First-principles data

Task: estimate the PBE+D3 result for a neutral Zn monovacancy (VZn) (next to 3 S and 1 Se) in Zn3Cd3S5Se (P3m1) (supercell size: 36 atoms, reference: pure elements) (remark: doubtful: it includes the strain energy of another functional's geometry).
Answer: formation energy 3.87 eV